β-Si3N4(0001) passivated by 6.0 NH2 and 6.0 NH per nm², etch step (*N)2SiF2 + HBr(g) → (*N)SiBrF2 + *NH (HBr breaking the Si-N back bond; once the site has reacted with 1 HF; the site also has a dative bond to *NH2), 1.50 nm² cell by RPBE//r2SCAN+rVV10 (remark: not checked against measurements; a proton is already shared or passed in the adsorbed state) → reactant adsorption energy before reaction (negative means binding) -0.79 eV
OH-terminated α-cristobalite SiO2(101) with 4.9 OH nm⁻² as single silanols, reaction O-InEt2* + H2O → O-InEt(OH)* + C2H6 (co-reactant's ligand exchange; following O-H* + InEt3 → O-InEt2* + C2H6; the grafted In is bonded to one O and one OH of the surface), 1.63 nm² cell by HSE06-D3(BJ)//r2SCAN+rVV10 with a CCSD(T) cluster correction (remark: not checked against measurements; includes a rearrangement of the surface) → E_ads before reaction (negative = bound) -0.74 eV
chlorinated α-Al2O3(0001), with 5.1 terminal Cl and 5.1 bridging OH per nm², reaction O-H* + ZnEt2 → O-ZnEt* + C2H6 (first ligand exchange), 1.37 nm² cell by rev-vdW-DF2//r2SCAN+rVV10 (remark: not checked against measurements) → reactant adsorption energy (negative if bound) -0.26 eV, overall reaction energy, from separated reactants to separated products -1.20 eV, energy of reaction from isolated reactants to isolated products, at the best site identified -1.57 eV, reaction energy excluding product desorption (separated reactants to adsorbed products) -1.36 eV, ΔE_des of the gaseous product 0.16 eV
bare Si(100) in the buckled-dimer p(2×2) phase, reaction AlMe2Cl → AlMeCl* + Me* (dissociative adsorption), 1.18 nm² cell by RPBE//r2SCAN+rVV10 (remark: not checked against measurements) → E_ads before reaction (negative = bound) -1.16 eV, ΔE_rxn (separated reactants → product) -1.68 eV, ΔE_rxn relative to the separated reactants, best site found -1.83 eV
bare Ge(111), with adatoms and rest atoms (2×2), etch step CH2F2(g) → CH2F (on 1 Ge) + F (on 1 Ge) (CH2F2 breaking its C-F bond), 1.66 nm² cell by RPBE//r2SCAN+rVV10 (remark: not checked against measurements) → E_ads of the reactant (negative if bound) 0.09 eV, reaction energy ΔEr (product relative to isolated reactants) -0.90 eV
otherwise H-covered 3C-SiC(001)-2×1, reaction SiCl4(g) → SiCl3* + Cl* (dissociative adsorption) at the two atoms of one dimer (bare Si and bare Si), 1.52 nm² cell by HSE06-D3(BJ)//r2SCAN+rVV10 (remark: not checked against measurements) → reactant adsorption energy (negative if bound) -0.65 eV, ΔE_rxn from the separated reactants to the product -3.32 eV